First-principles data

compound & case & functional & remark & result \\
\hline
H2 adsorbed on the H-precovered (5.2 nm⁻²), Ni/Si-terminated NiSi(111) surface & A = 1.16 nm² & rev-vdW-DF2 & the search may have missed a lower arrangement of the layer & shortest bond from adsorbate H to surface Ni 1.67 Å; H-H bond length within the adsorbate 0.83 Å \\
Mn at the (10-12)[1-210] symmetric tilt boundary in hexagonal close-packed Ru & substitutional solute on the Ru site, 1.46 atoms nm⁻² & LDA + Landauer transport & the same calculation in r2SCAN missed its lab check on pure metals' clean boundaries; what a magnetic solute adds depends strongly on the functional; the functionals differ on the solute's moment; may not be converged; its magnetic state is unsure & specific resistance of one spin channel alone (spin up) 1.06 fΩ m²; specific resistance of one spin channel alone (spin down) 1.06 fΩ m² \\